DFT results

precursor complex in the gas-phase ligand metathesis of HfHI3 with AlH3 giving HfH2I2 and AlH2I, singlet state by ωB97X-D3(BJ) -> Al-I internuclear distance for the bond formed in going from reactants to products 4.34 Å, bond order (Mayer) of the Al–I bond formed on going from reactants to products 0.00